a free-standing (100) film of 6 cation layers cut from monoclinic (P21/c) Hf0.5Zr0.5O2 (Hf and Zr in alternate planes, bare) was studied in r2SCAN+rVV10 (remark: not checked against measurements), where its surface energy (mean of both faces) equals 2.06 J/m2, its energy relative to the bulk monoclinic (P21/c) phase equals 589.2 meV per cation and its magnitude of the difference between its faces' vacuum levels equals 0.00 eV.
Within HSE06 on r2SCAN+rVV10 geometries, an unsupported (010) nanosheet comprising 6 cationic layers of orthorhombic Pca21-HfO2 (polar axis ∥ c, double-sided NH3 adsorption at 2 per 26 Å² per face) (remark: not checked against measurements) is found to have a surface energy (mean of both faces, relative to the crystal and free NH3 at 0 K) of 0.79 J/m2, an energy relative to the bulk monoclinic (P21/c) phase and free NH3 at 0 K of 288.2 meV per cation, an energy of the crystal that it was cut from relative to the bulk monoclinic (P21/c) phase of 72.4 meV per cation and an energy change from the bare film (per NH3 taken up, negative if favorable) of -0.936 eV.